At the r²SCAN shifted to the HSE06 gap level, LaVN3 in P1 shows a principal index of refraction at λ = 589 nm with vibration direction 10° from c of 3.06, a refractive index at 589 nm in a direction 27° from the b axis of 3.23 and a refractive index at 589 nm for light polarized at 16° to a of 3.70.

At the r²SCAN+rVV10 shifted to the HSE06 gap level, Ba3P2 in I-42d shows a refractive index perpendicular to the c axis at 589 nm of 3.50 and a nc(589 nm) of 3.52.